First-principles data

Within r²SCAN, Pd2Cu3 (P4/mmm) is found to have a mean atomic volume of 12.9 Å³/atom.